First-principles data

compound, symmetry, case, method, remark, highest zone-center phonon [cm⁻¹]
InAl₂P₃, Imm2, P = 4 GPa, PBEsol, without LO-TO splitting, 467
BiSO₃F, P2₁/m, -, r²SCAN, without LO-TO splitting, 953